Formula  Symmetry  System  Functional  Remark  Result
SiCl3F(ads) on the mixed Ni–Si termination of NiSi(010) (unit cell edges b < a < c)  -  -  detailed balance with unit sticking on rev-vdW-DF2  this method missed its lab check on binding energies  log10 of the desorption rate constant in s⁻¹ (200 °C) 12.7; log10 of the desorption rate constant in s⁻¹ (300 °C) 13.2; log10 of the desorption rate constant in s⁻¹ (400 °C) 13.5
HfC  Fm-3m  in shear on (111) along [11-2], other stresses relaxed  DFT-r2SCAN  -  distance between the Hf-C neighbours that the load stretches most (at 17.5% shear strain) 2.442 Å
Si0.5Ge0.5(100)-(2×1), with one Cl on each dimer atom  -  one impact of a neutral 25 eV Xe atom, incident along the normal, aimed at a point 0.1 Å from the highest Si atom, on a line that passes 0.64 Å from Cl 1.9 Å above the top and 0.10 Å from Si at the top, slab at 0 K, at the moment of the greatest force on the projectile  DFT-r2SCAN  not checked against measurements; one trajectory, not a mean  potential energy (relative to the slab at rest and the projectile far away) 6.74 eV
MgSe4Zn3  No. 215  P dopant on a Se site, alloy with ordered site occupancies  DD-RSH-CAM  -  distance from the P atom to its nearest neighbour, Se (charge +5) 2.28 Å; displacement of the P atom from the lattice site (charge +5) 2.16 Å; distance from the P atom to its nearest neighbour, Se (charge +3) 2.28 Å; displacement of the P atom from the lattice site (charge +3) 1.61 Å; distance from the P atom to its nearest neighbour, Zn (charge +1) 2.36 Å; displacement of the P atom from the lattice site (charge +1) 0.86 Å
alpha-quartz SiO2  P3221  Ga on Si's site next to interstitial Li, charge +1, spin 1/2, about C1 symmetry, nucleus: Si with 4 O at 1.60 to 1.64 Å, 3.8 Å from the atom with the most spin  DFT-HSE06  HSE06, which gave the structure, may spread the hole too far  net spin on the atom (in its Voronoi cell) 0.000 electrons; net p spin on the atom (in its PAW sphere) -0.001 electrons; net d spin on the atom (in its PAW sphere) 0.001 electrons
m-O2Zr  -  Ge-Nb pair (Ge_Zr–Nb_Zr), charge 0, spin 1/2, about C1 symmetry, nucleus: O with 1 Ge at 1.84 Å and 2 Zr at 2.07 to 2.17 Å, 1.84 Å from the atom with the most spin  PBEsol on HSE06 geometries  this charge is never the stable one  isotropic ¹⁷O hyperfine coupling a -45.4 MHz; axial ¹⁷O hyperfine coupling b (A∥ = a + 2b) -13.1 MHz; quadrupole coupling eQVzz/h of ¹⁷O -3.66 MHz; net spin on the atom (in its Voronoi cell) 0.081 electrons
4H-CSi  -  Cl-P pair (Cl_C–P_Si), 4H polytype, charge +1, spin 1/2, on the hexagonal site of C and the hexagonal site of Si, about Cs symmetry, nucleus: C with 4 Si at 1.86 to 1.89 Å, 4.39 Å from the atom with the most spin, mean of 2 alike  DFT-HSE06  -  isotropic ¹³C hyperfine coupling a 23.8 MHz; axial ¹³C hyperfine coupling b (A∥ = a + 2b) 1.08 MHz; net spin on the atom (in its Voronoi cell) 0.013 electrons; net s spin on the atom (in its PAW sphere) 0.004 electrons; net p spin on the atom (in its PAW sphere) 0.005 electrons
a-In-Zn-O (cation ratio In:Zn = 1:2)  -  Zn atom (bonded to 4 O; 3.00 Å from the defect) at interstitial H (charge -1; as H on metal; nearest metals Zn at 1.6 Å, Zn at 1.9 Å, In at 2.2 Å, Zn at 3.0 Å and In at 3.4 Å)  HSE06 on r2SCAN geometries  such values missed their lab check; a learned potential made the glass; usually not the lowest form at this charge  quadrupole coupling C_Q of ⁶⁷Zn 44.4 MHz
titanium-doped Hf0.25Zr0.75O2, monoclinic P21/c polymorph, 3.12% cation-site doping  -  zero pressure, one Zr24Hf7TiO64 SQS  DFT-r2SCAN  not checked against measurements  shortest edge of the pseudocubic cell 5.135 Å; middle edge of the pseudocubic cell 5.205 Å; longest edge of the pseudocubic cell 5.318 Å
SiMe3Cl adsorbed on AlN(0001), with OH on three in four of the top Al atoms and H2O on the rest  -  non-dissociative adsorption, θ = 1.00 nm⁻²  RPBE-D3//r2SCAN+rVV10  not checked against measurements; the slab has an unscreened polarization field; the surface is metastable, as it has a lower form  adsorption energy (negative if bound) -0.43 eV
β-Ga2O3  -  Pd dopant on a Ga site, octahedral Ga site, +1 charge state, free-carrier scattering neglected, defect concentration 1×10²⁰ cm⁻³, directionally averaged  HSE06 (partly with r2SCAN force constants) + T-matrix and Boltzmann transport  the same calculation in r2SCAN missed its lab check on dopants that give free carriers; the defect's scattering is probably a little low  lattice thermal conductivity at 300 K (with only the defect's force-constant change) 15.4 W/(m K)
unpassivated TiN(100) surface  -  etch step O2(g) → 2 O (each on 1 Ti) (O2 breaking its O-O bond), simulation cell with a 1.16 nm² cross-section parallel to the surface  r2SCAN+rVV10  -  zero-point correction to the activation barrier (from the adsorbed state) -0.05 eV; zero-point correction to the transition-state energy (relative to the separated reactants) 0.01 eV; zero-point correction to the adsorption energy before reaction 0.06 eV; zero-point correction to the reaction energy (from the separated reactants to the product) 0.06 eV
a-In-Zn-O (cation ratio In:Zn = 2:1)  -  O atom (bonded to 2 In and 1 Zn at 2.04 to 2.18 Å), undefected host, quenched structure no. 4  HSE06 on r2SCAN geometries  such values missed their lab check; a learned potential made the glass  quadrupole coupling C_Q of ¹⁷O 3.95 MHz
α-GaN  -  Sc-F pair (Sc_Ga–F_i), charge 0, spin 1/2, about Cs symmetry, nucleus: Ga with 4 N at 1.95 to 1.96 Å, 2.7 Å from the atom with the most spin  PBEsol on HSE06 geometries  this charge is never the stable one; the isotropic part lacks core polarization  isotropic ⁶⁹Ga hyperfine coupling a -12.8 MHz; axial ⁶⁹Ga hyperfine coupling b (A∥ = a + 2b) 0.86 MHz
substitutional nitrogen (N_O) near the interface in an amorphous SiO2-on-InGaZnO4 stack, both layers amorphous  -  z = 5.5 Å into a-SiO2 (z = 0 at interface 1), bonding neighbors: 2 Si  DFT-HSE06  one site in one model; a metastable level; includes a wider rearrangement of the stack; not converged with the cell's size; an unsure charge correction; this method missed its lab check  transition level above valence band of amorphous InGaZnO4 (+5/+4) 0.39 eV; transition level below conduction band of amorphous InGaZnO4 (+5/+4) 2.23 eV; transition level above valence band of amorphous SiO2 (+5/+4) 1.14 eV; transition level below conduction band of amorphous SiO2 (+5/+4) 6.34 eV; transition level above valence band of amorphous InGaZnO4 (+4/+3) 0.24 eV; transition level below conduction band of amorphous InGaZnO4 (+4/+3) 2.38 eV
(2×1)-reconstructed Si(100) surface with each dimer atom capped by a single F  -  etch step (*Si)2(*SiF)SiF → the surface without it + SiF2(g) (SiF2 leaving, with its neighbour's F; doped with P; P in place of a subsurface Si, two bonds from the site), computational cell spanning 1.18 nm² in the surface plane  transition-state theory on HSE06-D3(BJ)//r2SCAN+rVV10  r2SCAN+rVV10 missed its lab check on barriers; a state is metallic, and so sensitive to the k-mesh; for the first to leave a perfect terrace; for very heavy doping, and the dopant's effect is uncertain by about 0.1 eV; its electronic state is in doubt; the products lie above the transition state; the saddle may be that of another motion  log10 of the rate constant of crossing the barrier in s⁻¹ (25 °C) -51.7; log10 of the rate constant of crossing the barrier in s⁻¹ (250 °C) -22.6; log10 of the rate constant of crossing the barrier in s⁻¹ (600 °C) -7.1
bare (110) facet of GaAs  -  band of the Ga-O stretch of O bonded to Ga and Mo (mixed with the skeletal bend at Mo bonded to As, Cl and two O; skeletal bend at Ga bonded to three As and O; one mode per cell) at the reacting site after the step MoO2Cl2 → MoO2Cl* + Cl*, cell covering 1.4 square nanometres  DFT-PBEsol  not checked against measurements; the product may have lower forms; rough, from few k-points  infrared intensity (per cell, summed over both in-plane directions) 130 km/mol
amorphous Ga-Zn oxide (Ga:Zn = 1:1)  -  O atom (neighbours Ga at 1.84 Å (which has 4 O), Ga at 1.89 Å (4 O), Zn at 2.03 Å (4 O)), defect-free, quenched sample 8, 1 eV broadening, energy scale calibrated to ZnO's measured peak  r2SCAN with half a core hole  such values missed their lab check; a learned potential made the glass  onset of the O K-edge absorption (where the cross-section reaches 0.25 Mb) 532.65 eV; centroid of the O K-edge absorption (over 528 to 548 eV) 538.97 eV; peak energy of the O K-edge absorption (1st of 3 peaks) 534.9 eV; peak energy of the O K-edge absorption (2nd of 3 peaks) 538.2 eV; peak energy of the O K-edge absorption (3rd of 3 peaks) 542.0 eV
C  No. 227  substitutional Hg, charge -1, spin 1/2, about C3v symmetry, nucleus: C with 3 C at 1.48 to 1.51 Å and 1 Hg at 1.92 Å, 3.12 Å from the atom with the most spin, mean of 3 alike  PBEsol on HSE06 geometries  a mean over unlike nuclei or directions  isotropic ¹³C hyperfine coupling a 1.54 MHz; axial ¹³C hyperfine coupling b (A∥ = a + 2b) 5.95 MHz; net spin on the atom (in its Voronoi cell) 0.048 electrons
gaseous CF2  -  name: difluorocarbene  G0W0@ωB97X-D3(BJ)//ωB97X-D3(BJ)  not checked against measurements  binding energy of occupied level 5 (counted from the highest, with levels of like energy grouped) 20.8 eV; binding energy of occupied level 6 (counted from the highest, with levels of like energy grouped) 23.9 eV; binding energy of occupied level 7 (counted from the highest, with levels of like energy grouped) 39.3 eV
gaseous Sc(NH2)(OiPr)2  -  name: amidodiisopropoxoscandium  ωB97M-V//ωB97X-D3(BJ)  -  Sc 4s share of the extra electron's orbital in the relaxed anion 38 %; Sc 3d share of the extra electron's orbital in the relaxed anion 29 %; share of the extra electron's orbital in the relaxed anion that lies outside the free atoms' occupied shells 30 %; root-mean-square radius of the extra electron's orbital in the relaxed anion 2.7 Å
Zr(10-11) slab  No. 194  outermost Zr atom of a relaxed 1×1 slab, thickness 17.3 Å, interlayer spacing 2.06 Å at the cleavage plane  DFT-r2SCAN  r2SCAN probably overstates the clean faces' magnetism  outward displacement from the bulk site -0.10 Å; lateral displacement from the bulk site 0.07 Å; shortest Zr-Zr distance 3.102 Å; atomic magnetic moment 0.20 μB
lithium-doped HfO2 in the polar Pca2_1 phase, Li on 6.25% of cation sites with compensating V_O on 4.69% of O sites  -  unstressed, one Hf30Li2O61 special quasi-random structure, single-domain, long axis labelled 1, positive 3 along the polarization relative to the fluorite parent phase  DFT (LDA)  not checked against measurements  elastic constant C44 71 GPa; elastic constant C55 68 GPa; elastic constant C66 91 GPa
Na/Ga co-doped zinc-blende ZnO (8.33% Na and 8.33% Ga, as fractions of cation sites)  -  zero pressure, one Zn40Na4Ga4O48 SQS  DFT-PBEsol  not checked against measurements  lattice constant a 4.576 Å
interstitial H in the near-interface region of a pseudomorphic In0.5Ga0.5P/GaAs(001) heterostructure  -  0.4 Å into GaAs from interface 1, bonded to 1 P in charge state +1 and to 1 Ga in charge state -1  TASK  one site in one model; a metastable level in HSE06; the same calculation in HSE06 missed its lab check  transition level above valence band of GaAs (+1/0) 1.21 eV
the aqueous cleavage of the Ge-Si bond of Ge(SiH3)2(OH)-SiH3 (a cluster model of SiGe) by NH2O⁻  -  3 further explicit waters, etchant at 1 mol/L, associative path  r2SCAN-D4/SMD//B3LYP-D4  this method missed its lab check; the change with temperature is unreliable; ωB97M-V's barriers for Ge and SiGe are far above those from measured etch rates  log10 of the Eyring rate per bond in s⁻¹ (80 °C, 1 mol/L of etchant) -2.2
polar orthorhombic (Pca21) HfO2 with Y on 12.5% of the cation sites, Ge on 6.25% of the cation sites and compensating vacancies on 3.12% of the O sites  -  stress-free, one quasi-random Hf26Y4Ge2O62 cell, single domain, axis 1 the long one and 3 along the polarization as counted from fluorite  DFT (LDA)  not checked against measurements; functionals disagree widely  piezoelectric constant d33 -5.7 pm/V; piezoelectric constant d33,f of a clamped film (along c) -6.07 pm/V
IrSi  No. 62  interstitial Os diffusion, short axis b, intermediate axis a, long axis c  PBEsol on r2SCAN geometries  not checked against measurements  migration barrier (along [010]) 1.92 eV; migration barrier (within the (001) plane) 2.58 eV; migration barrier (in all three dimensions) 2.58 eV; solution energy at the highest saddle (against bulk Os) 4.95 eV
Ta substitution for Si at the Si-terminated CoSi2(111) ∥ bilayer graphene CSL interface  -  Si-site substitution (most open site), one solute atom every 1.10 nm², 3:7 lattice match of surface cells, rotated 10.9°, graphene under 0.1% and 0.1% strain  r2SCAN+rVV10  not checked against measurements; an idealized interface, with no sites tried inside the graphene  segregation energy from a substitutional site in bulk CoSi2 (negative if bound) 0.17 eV
gaseous GeCl3(hfac)  -  name: trichloro(hexafluoroacetylacetonato)germane  ωB97M-V without VV10//ωB97X-D3(BJ)  -  dipole moment 0.62 D
GaAlAs2 (P-4m2) with Be on 6.25% of the Al sites (6.8×10²⁰ cm⁻³)  -  ordered alloy, periodic array of neutral dopants, at the undoped r2SCAN lattice, no spin-orbit coupling  HSE06 on r2SCAN geometries  not checked against measurements  Fermi level below the valence band edge 0.202 eV; Fermi level below the conduction band edge 1.963 eV
a single Zn adatom on Cu(110)  -  -  transition-state theory on PBEsol with r2SCAN+rVV10's prefactor  the same calculation in r2SCAN+rVV10 missed its lab check on barriers; the prefactor is assumed, and may be tenfold off  rate per path of exchange with a surface atom (25 °C) 9.2e+06 s⁻¹; rate per path of exchange with a surface atom (100 °C) 1.1e+08 s⁻¹; rate per path of exchange with a surface atom (250 °C) 1.9e+09 s⁻¹; rate per path of exchange with a surface atom (400 °C) 9.1e+09 s⁻¹